[PET-MAD-S 1.6 (machine-learned potential)] In3CuY in I4mm, No. 107 (remark: without LO-TO splitting): ω_max(Γ) = 248 cm^-1
[r2SCAN] AgBiOTe in P4/nmm, +1.5% shear strain between [001] and [110] (remark: doubtful: the cell may not be fully relaxed; without LO-TO splitting): ω_max(Γ) = 375 cm^-1